Task: estimate the r2SCAN result for Pd2Ag2Al in I4/mmm.
Answer: net spin moment 0.0 μB per atom

Q: What does r2SCAN give for HgCrTeO6 in C2/c?
A: The net spin moment is 0.0 μB per atom.

Task: estimate the r2SCAN result for Sr2Pd5Sb3 in Ibam.
Answer: net spin moment 0.0 μB per atom

Q: What does r2SCAN+rVV10 give for double perovskite La2MgZrO6?
A: The net spin moment is 0.0 μB per atom.

Task: estimate the r2SCAN+rVV10 result for Aurivillius-phase La2Bi2Ti3O12.
Answer: net spin moment 0.0 μB per atom

Task: estimate the r2SCAN+rVV10 result for Ag2BiCuTe4 in I-42m.
Answer: net spin moment 0.0 μB per atom

Task: estimate the r2SCAN result for PbMg2GeN4 in Pmn21.
Answer: net spin moment 0.0 μB per atom

Task: estimate the r2SCAN result for Cu2InAlSe3S in P1.
Answer: net spin moment 0.0 μB per atom

Q: What does r2SCAN give for Cu2TeBr in P4mm?
A: The net spin moment is 0.0 μB per atom.

Q: What does r2SCAN+rVV10 give for Zr2ZnSb3 in P-4m2?
A: The net spin moment is 0.0 μB per atom.

Q: What does PBEsol give for alpha-Rh2O3?
A: The net spin moment is 0.0 μB per atom.

Q: What does HSE06 give for La3YO6 in R-3?
A: The net spin moment is 0.0 μB per atom.

Task: estimate the r2SCANh result for Li2TiV2O6 in C2/m.
Answer: net spin moment 0.0 μB per atom

Task: estimate the r2SCAN+rVV10 result for LiY3Te4 in I4/mmm.
Answer: net spin moment 0.0 μB per atom

Task: estimate the r2SCAN result for MgCu2-type BaPt2.
Answer: net spin moment 0.0 μB per atom

Q: What does r2SCAN give for Ca4Ni2RuC5 in C2?
A: The net spin moment is 0.0 μB per atom.